Simulation summary

Ta6Ga5 (space group P6_3/mmc, no. 194) | r2SCAN meta-GGA | bulk modulus 176 GPa
Nd3AlSe6 (space group Cmc2_1, no. 36) | HSE06 hybrid DFT (remark: 4f levels left out) | computed least direct gap 2.55 eV
Cu2P7 (space group C2/m, no. 12), (11-3) surface plane | r2SCAN meta-GGA (remark: perhaps lowered by a distortion) | surface energy 0.71 J/m²
Ruddlesden–Popper Ba3Zr2O7, neutral vacancy on the oxygen sublattice | r2SCAN meta-GGA | change of the net moment by a vacancy 0.00 μB
Hf7RhPd16Sn8 (space group Fm-3m, no. 225) | r2SCAN meta-GGA | formation energy -0.66 eV per atom
Cd4BeS5 (space group I-4, no. 82), (310) surface plane | r2SCAN+rVV10 | surface energy 0.77 J/m²
HfGeTe4 (space group Cmc2_1, no. 36) | r2SCAN+rVV10 | net magnetic moment 0.00 μB per atom
CaAl2Si2-type BaCd2As2, interstitial hydrogen atom | the study of a defect (r2SCAN, against HSE06's band edges) | defect's formation energy in mid-gap, under the growth that favours it 1.49 eV
BiMgO3 (space group R3) | r2SCAN meta-GGA | net magnetic moment 0.00 μB per atom
Zr3GeC2 (space group P6_3/mmc, no. 194) | r2SCAN meta-GGA | volume 15.4 Å³ per atom
Li6Mn15O32 (space group C2/m, no. 12) | r2SCAN+U | shear modulus 67 GPa | Young's modulus 169 GPa
Zn2FeCr3O8 (space group R-3m) | r2SCAN meta-GGA | density 5.38 g/cm³ | energy above competing phases 7 meV/atom | cohesive energy 5.03 eV/atom
Sc5Sb4Se (space group I4/m, no. 87), (310) surface plane | r2SCAN+rVV10 | surface energy 0.70 J/m²
cadmium dolomite (MgCd(CO3)2) | r2SCAN+rVV10 | formation energy -1.91 eV per atom
Ac3Cu (space group Cmcm, no. 63), (001) surface plane | r2SCAN meta-GGA | surface energy 0.69 J/m²
ScTi7Ta8C16 (space group P-1) | r2SCAN meta-GGA | density 9.74 g/cm³ | energy above competing phases 15 meV/atom | cohesive energy 7.83 eV/atom | states at Fermi level 0.27 per eV per atom